Simulation summary

ωB97X-D3(BJ) run on the gas-phase protolysis CuCl + HN(CH3)2 → Cu(N(CH3)2) + HCl finished: entropy change of the reaction at 298 K and 1 bar = -5.3 J/(mol K), ΔZPE of reaction = -15.9 kJ/mol